DFT results

compound	case	theory	remark	net Bader charge on the adsorbate [e]	work function change on adsorption [eV]	highest harmonic wavenumber of the adsorbate [cm-1]
MoI4 adsorbed on Mo(110) precovered with 10.7 Si per nm²	1.12 nm² cell	rev-vdW-DF2	an adsorbed state may be short-lived	-0.53	-0.01	214